Crystal  Symmetry  System  Method  Remark  Harmonic mean of the directional hole effective masses [mₑ]
monoclinic ZrHf2SiO8  Cm  7.5 GPa  DFT (PBE)  doubtful  2.507